Computed values

With r²SCAN+U, we obtain for Ca3O12Si3W2 (Ia-3d, No. 230) a distance between the nearest silicon and oxygen atoms of 1.64 Å, a distance between the nearest tungsten and oxygen atoms of 2.13 Å and a distance between the nearest calcium and oxygen atoms of 2.41 Å.

With r²SCAN+rVV10, we obtain for RbZnScCl6 (P-31c) an in-plane (ab) hole effective mass of 4.6 m_e.

With HSE, we obtain for Br8CaMn3 (R-3m, No. 166) a calculated VBM–CBM gap of 4.41 eV.

Calculations on AuBiZn (R-3m, No. 166) with r²SCAN+rVV10 yield a C_abs/V of a small sphere in water (400–700 nm) of 14 μm²/μm³ and a C_abs/V of a small sphere in water (700–1350 nm) of 2.1 μm²/μm³.

Calculations on MgInGa4 (F-43m) with r²SCAN yield an ωp of 9.42 eV, a Fermi-surface rms average of vF of 12.6 ×10⁵ m/s and a ρ0 × λ of 7.34 ×10⁻¹⁶ Ω m².

Calculations on CFLaN2 (Cmcm, No. 63) with r²SCAN yield a number of 2p electrons per nitrogen atom in filled states of 3.8, a DOS-weighted average of E − E_VBM over occupied N 2p states of -3.28 eV, a number of 2p electrons per fluorine atom in filled states of 5.6 and a DOS-weighted average of E − E_VBM over occupied F 2p states of -3.79 eV.

Calculations on Au2La3Zn4 (C2/m, No. 12) with r²SCAN yield a C_abs/V of a small sphere in water (400–700 nm) of 29 μm²/μm³ and a C_abs/V of a small sphere in water (700–1350 nm) of 4.3 μm²/μm³.

With HSE, we obtain for Ce2PdS4 (Fdd2) a largest unsigned sphere-projected magnetic moment among cerium sites of 0.56 Bohr magnetons.

With r²SCAN, we obtain for B4NbU (P6/mmm, No. 191) a real part ε1 of the complex permittivity for 633 nm light of -0.40 and an imaginary part of the dielectric function at 633 nm of 28.

With r²SCAN, we obtain for InZn5 (C2/m, No. 12) a hyperbolic spectral bandwidth Δ(ħω) of 0.00 eV and an average imaginary part of the interband relative permittivity (800–2500 nm) of 47.

With r²SCAN, we obtain for Fe4NiTi5 (P4/mmm, No. 123) an imaginary dielectric function ε2 (interband only) at 0.5 eV of 57, an imaginary dielectric function ε2 (interband only) at 0.75 eV of 34, an imaginary dielectric function ε2 (interband only) at 1 eV of 26, an imaginary dielectric function ε2 (interband only) at 1.25 eV of 24, an imaginary dielectric function ε2 (interband only) at 1.5 eV of 23 and an imaginary dielectric function ε2 (interband only) at 2 eV of 24.

With r²SCAN+rVV10, we obtain for Cl6PtS2 (P-1, No. 2) a calculated VBM–CBM gap of 2.02 eV.